DFT results

When Ta(Mo) in a sheet of ordered W0.5Mo0.5Te2 (with 25% tantalum) is calculated with DFT (PBEsol), the workfunction is 4.72 eV.
We ran DFT-LDA on tetragonal IrRhAl2(110) surface [P4/mmm] (10.5 Å thick) and found that its workfunction is 5.24 eV.
We ran DFT (PBEsol) on FeB-type ZrSi(001) surface (7.9 Å thick) and found that its workfunction is 3.96 eV.
We ran DFT (PBE) on B2 TiCo(110) surface [Pm-3m] (4.2 Å thick) and found that its workfunction is 4.04 eV.
We ran DFT-LDA on the (110) surface of MgCd [Pmma] (4.1 Å film) and found that its workfunction is 3.73 eV.
We ran PBE+D3(BJ) on a sheet of Mo3Se4 [R-3m] (2 layers) and found that its workfunction is 4.69 eV.
When tetragonal NaScHgCd(110) surface [P4mm] (9.8 Å thick) is calculated with DFT-LDA, the workfunction is 3.63 eV.
When cubic ScPdZnAl(110) surface [F-43m] (11.3 Å thick) is calculated with DFT (PBEsol), the workfunction is 4.06 eV.